Computed values

When the Cd2HgSSe2 (11-20) surface in P3m1 (6.4 Å thick film) is calculated with r2SCAN, the EA is 4.21 eV.

When a sheet of LiTlCl4 in C2/m (3 layers) is calculated with r²SCAN+D4, the EA is 5.79 eV.

We ran r²SCAN+D3(BJ) on a 2D slab of PtTeSe4 in C2/m (3-layer-thick film) and found that its EA is 4.94 eV.

When the BaSiTe3 (100) surface in P-1 (11.3 Å thick film) is calculated with PBEsol+D3(BJ), the EA is 3.52 eV.

We ran HSE06+D3 on a 2D slab of PbZnTe2 in P3m1 (2-layer-thick film) (remark: doubtful) and found that its EA is 4.14 eV.

We ran PBEsol on the InSnI3 (110) surface in C2/m (8.6 Å thick film) and found that its EA is 3.56 eV.

When the Li2O (001) surface in P42/mnm (10.7 Å thick film) is calculated with PBEsol, the EA is 1.83 eV.

When a sheet of Bi2Sb4SeTe8 in C2/m (2 layers) is calculated with PBEsol+D3(BJ), the EA is 4.54 eV.

We ran r²SCAN+SOC on the TlHfS2F (010) surface in P21/m (7.3 Å thick film) and found that its EA is 3.51 eV.

When the BaAg2SiSe2Te2 (110) surface in Fmm2 (10.9 Å thick film) is calculated with HISS, the EA is 3.53 eV.

We ran r2SCAN on the InGa3P3As (11-20) surface in R3m (4.0 Å thick film) and found that its EA is 3.61 eV.

We ran LDA on a 2D slab of Pt3PdS8 in R-3m (1 ML) and found that its EA is 5.26 eV.